When the Σ59 (3 3 10)[1-10] symmetric tilt grain boundary in bcc W is calculated with DFT-r2SCAN, the shortest W-W contact is 2.51 Å.
We ran LAK on Al2 Zr3 (P4₂/mnm) (after r2SCAN structural relaxation) and found that its a-axis ρ₀λ figure of merit in the constant-mean-free-path approximation is 22.8 ×10⁻¹⁶ Ω m², its resistivity–mean free path product for transport along c, constant-λ approximation is 11.1 ×10⁻¹⁶ Ω m² and its ρ×λ figure of merit (constant mean free path, from the isotropic average of the conductivity tensor) is 16.9 ×10⁻¹⁶ Ω m².